Computed values

(11-20)-oriented AsI2KSr2 surface (space group P-6m2), slab thickness = 9.0 Å
functional: PBEsol
surface energy: 0.40 J/m2

(001)-oriented scheelite-type GeO4Zr surface, slab thickness = 5.3 Å
functional: r2SCAN
surface energy: 1.11 J/m2

vanadium chloride V2Cl (space group C222), (001) surface, slab thickness = 5.7 Å
functional: PBE
mean distance to the nearest neighbour: 2.388 Å
distance between the film's outermost nuclei: 3.775 Å
shortest distance between two atoms: 2.388 Å

tin tungsten oxide SnWO5 (space group Pmc21)
functional: RPBE
formation energy: -1.61 eV/atom